DFT results

Calculations on the (010) surface of NbW3Mo8 (Cmmm) (4.7 Å film) with PBEsol yield a surface energy of 3.9 J/m².
With PET-OMat-S (machine-learned potential), we obtain for the HfZrSn(101̄0) surface (P6̄2m, no. 189) (6.7-Å-thick slab) a surface energy of 1.6 J/m².
Calculations on the CaYPt₂(110) surface (P4/mmm, no. 123) (12.2-Å-thick slab) with PET-OMat-S (machine-learned potential) yield a surface energy of 0.9 J/m².
Calculations on the cubic Cs₂HfBr₆(111) surface (6.2-Å-thick slab) with r2SCAN+rVV10+SOC yield a surface energy of 0.1 J/m².
With r2SCAN+D3(BJ), we obtain for the Ru₃RhAl₄(100) surface (I4/mmm, no. 139) (6.3-Å-thick slab) a surface energy of 2.8 J/m².
With PBEsol, we obtain for the (0001) surface of Ir (P63/mmc) (15.5 Å film) a surface energy of 2.7 J/m².
Calculations on the CsFeGaF₆(112̄0) surface (P312, no. 149) (5.4-Å-thick slab) with PET-OMat-S (machine-learned potential) yield a surface energy of 0.3 J/m².
Calculations on the (100) surface of YCoSn (Pnma) (7.2 Å film) with PBEsol yield a surface energy of 1.5 J/m².
With r2SCAN, we obtain for the (11-20) surface of CsHSe (R3m) (8.4 Å film) a surface energy of 0.2 J/m².
With PBEsol, we obtain for the CeOBiS₂(100) surface (P4/nmm, no. 129) (6.0-Å-thick slab) a surface energy of 0.8 J/m².
Calculations on the (10-10) surface of Zr3RhGa5 (P-62m) (17.2 Å film) with HSE06 (remark: doubtful: it includes the strain energy of another functional's geometry) yield a surface energy of 1.6 J/m².
With HSE06, we obtain for the Pt₄Cu₃(100) surface (I4/mmm, no. 139) (5.4-Å-thick slab) (remark: doubtful: it includes the strain energy of another functional's geometry) a surface energy of 1.7 J/m².
Calculations on the (001) surface of CeRuSn (C2/m) (4.8 Å film) with SevenNet-l3i5 (machine-learned potential) yield a surface energy of 0.8 J/m².
Calculations on the Mg₂FeGa₃(101̄0) surface (P6₃/mmc, no. 194) (9.0-Å-thick slab) with PBEsol yield a surface energy of 0.9 J/m².
With MACE-MPA-0+D3(BJ) (machine-learned potential), we obtain for the ordered Sn₀.₅Ge₀.₂₅Si₀.₂₅O₂(010) surface (Imm2, no. 44) (9.7-Å-thick slab) a surface energy of 1.2 J/m².
Calculations on the LaAu(001) surface (Pnma, no. 62) (11.8-Å-thick slab) with r2SCAN yield a surface energy of 1.1 J/m².